Simulation summary

Calculations on the O$_\text{i}^{0}$ defect in TiO$_2$ (Pnma, No. 62) (24-atom simulation cell) with GFN1-xTB (tight binding) (remark: doubtful: it relaxed to a cell whose proportions differ from the given one's by over 8%) yield a theoretical widest gap near the Fermi level of 2.107 eV and a theoretical gap between filled and empty levels of 2.107 eV. Experiment gives undoped TiO2 (anatase, I41/amd) a band gap of 3.23 eV.

With PET-MAD-S 1.6 (machine-learned potential), we obtain for a neutral Ta-on-Al antisite (site 2 of 3) in TaNbAl6 (Cmmm) (32-atom cell, from the pure elements) a formation energy of 1.3 eV.

With PBE+D3(BJ), we obtain for In substituting for Sn in SnPtTe4 (P2/m) (1 in 4) a lattice constant a of 5.354 Å, a lattice constant b of 4.143 Å, a lattice constant c of 7.281 Å, a mean distance from the doped site to its 6 nearest neighbours of 2.966 Å and a change in volume per atom of -0.295 %.

Calculations on AlGaPSb (Pm) with PET-OMat-S (machine-learned potential) yield a shear modulus (Hill average) of 32.34 GPa, a Young's modulus (Hill average) of 81.52 GPa, a Poisson's ratio (Hill average) of 0.260, a Vickers hardness (empirical estimate) of 4.883 GPa, a longitudinal speed of sound in a polycrystal of 4.939 km/s and a transverse speed of sound in a polycrystal of 2.811 km/s.

Calculations on a (001) slab of Pt$_2$GeSi (~11 Å thick, indexed on the ordered crystal's axes, outermost Si replaced by Pb) with GGA-PBEsol (remark: doubtful) yield a density of states within about 0.2 eV of the Fermi level of 0.262 states/eV per atom.

Calculations on spinel CdIn$_2$O$_4$ (Fd$\bar{3}$m, No. 227) with GGA-PBE yield a lattice constant a of 9.304 Å. Experiment gives CdIn2O4 (Fd-3m) a = 9.167 Å (spinel).

With GGA-PBE, we obtain for chalcopyrite MgSnAs$_2$ (I$\bar{4}$2d, No. 122) a lattice constant a of 6.152 Å, a lattice constant c of 12.08 Å, a density of 4.254 g/cm³, a mean distance to the nearest neighbour of 2.645 Å and a shortest distance between two atoms of 2.642 Å.

Calculations on In$_3$P$_2$Sb(100) surface (I$\bar{4}$m2, No. 119) (8.8 Å thick layer) with GGA-PBEsol yield a theoretical band gap of 0.6 eV.